DFT results

When Sc4TeSe5 (C2) (+2.4% uniaxial strain along [100]) is calculated with DFT (PBEsol), the mean atomic volume is 24.7 Å³/atom.

We ran PET-OMat-S (machine-learned potential) on orthorhombic Ni$_4$PdCoPt$_2$Si$_4$ (Amm2) (+0.5% biaxial strain in the (001) plane) and found that its mean atomic volume is 12.6 Å³/atom.

When tetragonal Ir$_2$FeMo (P4/mmm) (-1.2% uniaxial strain along [001]) is calculated with optB86b-vdW, the mean atomic volume is 13.5 Å³/atom.

When orthorhombic RuTiSc (Pmmm) is calculated with r2SCAN-L, the mean atomic volume is 17.1 Å³/atom.

We ran DFT (PBEsol) on cubic AlNiRu$_2$ (Fm$\bar{3}$m) (-1% biaxial strain in the (001) plane) and found that its mean atomic volume is 12.5 Å³/atom.

When BaV3O8 (C2/m) is calculated with PET-OMat-S (machine-learned potential), the mean atomic volume is 16.0 Å³/atom.

When ZnInPTe (R3m) is calculated with MACE-MPA-0+D3(BJ) (machine-learned potential), the mean atomic volume is 27.0 Å³/atom.

When In4N2AsSb (P-4m2) is calculated with DFT (r2SCAN), the mean atomic volume is 22.7 Å³/atom.

When orthorhombic Sc$_3$LaO$_6$ (Imm2) (+0.5% biaxial strain in the (010) plane) is calculated with DFT (PBEsol), the mean atomic volume is 12.4 Å³/atom.

We ran DFT (LDA) on MnRuFeAl (F-43m) (remark: not the ground state) and found that its mean atomic volume is 11.7 Å³/atom.

When monoclinic Cr$_2$GaNaO$_8$ (C2/m) is calculated with hybrid DFT (HSE06), the mean atomic volume is 13.5 Å³/atom.

When monoclinic Ge$_6$H$_{14}$O$_5$ (C2) (at 3 GPa) is calculated with HSE06+D3, the mean atomic volume is 10.7 Å³/atom.